Calculated properties

[PBEsol] a-InGaZnO₄ with 6.9 surface OH sites per nm², band of the rock of CH2 bonded to C and N (mixed with the rock of CH3 bonded to C; the lower in wavenumber of 2 such; 2 modes per cell) at the reacting site before the step O-SiH2(NEt2)* + H2O → O-SiH2(OH)* + HNEt2 (earlier: SiH2(NEt2)2 binds at O-H and loses NEt2 as HNEt2), cell area 1.2 nm² (remark: not checked against measurements; one small patch, and a learned potential made the glass): infrared intensity (per cell, field normal to the surface) = 3.9 km/mol
[PBEsol] α-cristobalite SiO2(101) with 4.9 single silanols per nm², band of the O-H stretch of OH bonded to Hf (the higher in wavenumber of 2 such; one mode per cell) at the reacting site after the step Hf-O-H* + Ti(OMe)4 → Hf-O-Ti(OMe)3* + MeOH (earlier: HfCl4 binds at O-H and loses Cl as HCl, then H2O replaces the grafted group's Cl with OH, releasing HCl (three times)), 1.6 nm² cell (remark: not checked against measurements; the product may have lower forms): infrared intensity (per cell, field normal to the surface) = 4.9 km/mol
[PBEsol] otherwise hydrogen-terminated Si(111) surface, band of the scissor of SiH2 bonded to two Si (one mode per cell) at the reacting site after the step Si2H6(g) → Si2H5* + H* (at two neighbouring top atoms (bare Si and bare Si)), cell area 1.2 nm² (remark: not checked against measurements; the product may have lower forms): infrared intensity (per cell, field normal to the surface) = 4.5 km/mol
[rev-vdW-DF2] clean Ir(111) surface, band of the rock of CH3 bonded to C (the 3rd highest in wavenumber of 3 such; 4 modes per cell) at the reacting site after the step ZnEt2 → ZnEt* + Et*, cell area 1.0 nm² (remark: not checked against measurements; the product may have lower forms): infrared intensity (per cell, field normal to the surface) = 1.4 km/mol
[rev-vdW-DF2] clean Mo(110) surface, band of the Si-C stretch of CH3 bonded to Si (one mode per cell) at the reacting site after the step SiHMe3 → SiMe3* + H*, cell area 1.1 nm² (remark: not checked against measurements; the product may have lower forms): infrared intensity (per cell, field normal to the surface) = 2.9 km/mol
[rev-vdW-DF2] clean Ru(0001) surface, band of the symmetric C-H stretch of CH3 bonded to In (2 modes per cell) at the reacting site after the step InMe3 → InMe2* + Me*, cell area 1.0 nm² (remark: not checked against measurements; the product may have lower forms): infrared intensity (per cell, field normal to the surface) = 14 km/mol
[PBEsol] Al₂O₃(0001) (α phase, bare surface), band of the antisymmetric N-C stretch of CH3 bonded to N (the higher in wavenumber of 2 such; one mode per cell) at the reacting site after the step SiMe2(NMe2)2 → SiMe2(NMe2)* + NMe2*, cell area 1.4 nm² (remark: not checked against measurements; other bonds also changed, which the equation doesn't show; the product may have lower forms; rough, from few k-points): infrared intensity (per cell, summed over both in-plane directions) = 100 km/mol
[r2SCAN+rVV10] β-Si₃N₄(0001) with NH₂ and NH coverages of 6.0 and 6.0 nm⁻², band of the twist of NH2 bonded to Ru and Si (mixed with the wag of NH2 bonded to Ru and Si; one mode per cell) at the reacting site after the step Ru(chd)(CO)3 → Ru(chd)(CO)2* + CO (chd = 1,3-cyclohexadiene), cell area 1.5 nm² (remark: not checked against measurements; the product may have lower forms): infrared intensity (per cell, field normal to the surface) = 16 km/mol
[r2SCAN+rVV10] hydroxylated monoclinic HfO2(-111), with 2.3 terminal OH and 2.3 bridging OH per nm², band of the rock of CH3 bonded to C (mixed with the twist of CH2 bonded to Al and C; the higher in wavenumber of 2 such; one mode per cell) at the reacting site after the step O-H* + AlEt3 → O-AlEt2* + C2H6, 1.3 nm² cell (remark: not checked against measurements; the product may have lower forms): infrared intensity (per cell, field normal to the surface) = 0.7 km/mol